DFT results

Crystal; Symmetry; Case; Theory; Remark; Result
AlN; -; C substituting for Al, total magnetic moment 0 μB for q = +1 and 1 μB for q = 0; DD-r2SCAN; "one vibration describes it poorly; from an extrapolated curve; such values missed their lab check"; Huang Rhys factor (charge 0, from the geometry of charge +1) 67
wurtzite ZnO; P63mc; As on O's site, net spin 0 μB at charge +3 and 1 μB at charge +2; DD-r2SCAN; "it has rearranged away from the named sites; the same atoms are lower as another defect; a lower electronic state was found; one charge is never the lowest (negative U); one vibration describes it poorly; from an extrapolated curve; such values missed their lab check"; Huang Rhys factor (charge +2, from the geometry of charge +3) 83
beta-Ga2O3; C2/m; Mg on Ga's site next to a vacancy of Ga, on the Ga site with 4 O neighbours at a mean 1.84 Å and the Ga site with 4 O neighbours at a mean 1.84 Å, net spin 1 μB at charge +1 and 2 μB at charge 0, in a metastable form at charge 0; HISS; "the same atoms are lower as another defect; one charge is never the lowest (negative U); the pair isn't bound at some charges; one vibration describes it poorly; from an extrapolated curve; such values missed their lab check"; Huang Rhys factor (charge 0, from the geometry of charge +1) 150
α-quartz SiO2; P3_221; C substituting for O neighboring an O monovacancy, spin-polarized, total moment 1 μB at charge state +3 and 0 μB at charge state +2, not the lowest-energy structure but a metastable one at charge state +2; r2SCAN; "one charge is never the lowest (negative U); a lower electronic state was found; the pair isn't bound at some charges; an unsure charge correction; one vibration describes it poorly; such values missed their lab check"; "Huang Rhys factor (charge +3, from the geometry of charge +2) 49; effective phonon energy (charge +3, along the +3/+2 configuration coordinate) 41 meV; Huang Rhys factor (charge +2, from the geometry of charge +3) 61; effective phonon energy (charge +2, along the +3/+2 configuration coordinate) 31 meV; emission width at 0 K (electron capture at charge +3) 0.53 eV"
ZnSe; -; P substituting for Se, total magnetic moment 0 μB for q = +1 and 1 μB for q = 0; DD-r2SCAN; "one vibration describes it poorly; from an extrapolated curve; such values missed their lab check"; Huang Rhys factor (charge +1, from the geometry of charge 0) 30
ZrSiO4; I41/amd; N on O's site, net spin 0 μB at charge +1 and 1 μB at charge 0; r2SCAN; "one charge is never the lowest (negative U); the same atoms are lower as another defect; the spin is unsure; a lower electronic state was found; one vibration describes it poorly; such values missed their lab check"; "Huang Rhys factor (charge +1, from the geometry of charge 0) 17; effective phonon energy (charge +1, along the +1/0 configuration coordinate) 70 meV; Huang Rhys factor (charge 0, from the geometry of charge +1) 110; effective phonon energy (charge 0, along the +1/0 configuration coordinate) 37 meV"
HfZrO4; Pc; Mg substituting for Hf neighboring interstitial H, total magnetic moment 1 μB for q = -2 and 0 μB for q = -3; r2SCAN; "one charge is never the lowest (negative U); the pair isn't bound at some charges; one vibration describes it poorly; from an extrapolated curve; such values missed their lab check"; Huang Rhys factor (charge -3, from the geometry of charge -2) 63
4H-SiC; P6_3mc; As substituting for Si neighboring interstitial H, Si site with quasi-cubic stacking, spin magnetic moments of 0 μB in the +2 charge state and 1 μB in the +1 charge state, with the +2 state in a metastable atomic configuration; DD-r2SCAN; "one charge is never the lowest (negative U); the pair isn't bound at some charges; one vibration describes it poorly; from an extrapolated curve; such values missed their lab check"; Huang Rhys factor (charge +1, from the geometry of charge +2) 11
zinc-blende ZnS; F-43m; P on S's site, net spin 0 μB at charge +3 and 1 μB at charge +2; HSE06; "it has rearranged away from the named sites; one charge is never the lowest (negative U); one vibration describes it poorly; from an extrapolated curve; such values missed their lab check"; Huang Rhys factor (charge +3, from the geometry of charge +2) 36
zinc-blende CdTe; F-43m; Sb on Cd's site, net spin 0 μB at charge +1 and 1 μB at charge 0; HSE06; "one vibration describes it poorly; such values missed their lab check"; "Huang Rhys factor (charge +1, from the geometry of charge 0) 83; effective phonon energy (charge +1, along the +1/0 configuration coordinate) 9 meV; effective phonon energy (charge 0, along the +1/0 configuration coordinate) 6 meV; emission width at 0 K (hole capture at charge 0) 0.14 eV"